Compound & Symmetry & Functional & Calculated lowest direct bandgap [eV] \\
\hline
monoclinic GaRuO$_4$ & P2/c & r²SCAN & 0.78 \\